Calculated properties

* Zr₄MoN₄ (I4/m): MS-PBEl DOS within ~0.2 eV of E_F 0.224 states/eV per atom
* MnFe (P6mm): DFT (r2SCAN) ΔH_f 0.20 eV/atom